[HSE06] Mn3 Nb2 Pt1 in R-3m, neutral Mn on the Nb site, 24-atom supercell, elemental reference states (remark: doubtful: it includes the strain energy of another functional's geometry): defect formation enthalpy ΔHf = -10.65 eV
[r2SCAN] ordered Cs0.5Na0.5MgSb in C2/m: lattice parameter a = 8.532 Å, unit-cell parameter b = 4.927 Å, lattice parameter c = 9.290 Å, ρ_calc = 3.810 g/cm^3, average nearest-neighbor distance = 3.122 Å, average distance from Mg to its 7 nearest neighbors = 3.009 Å
[HSE06] Sb4 Te3 in R-3m, Ir substitutional on Sb (3-fold site), 1 out of 16 (remark: doubtful: it includes the strain energy of another functional's geometry): substitution energy E_sub = 0.51 eV
[AM05] tantalum diboride (TaB2) in I4_1/amd, (100) slab, film 9.5 angstroms in thickness: computed VBM–CBM gap = 0.00 eV; vs measured: bulk TaB2 (phase not stated): band gap = 0 eV (metallic, no gap)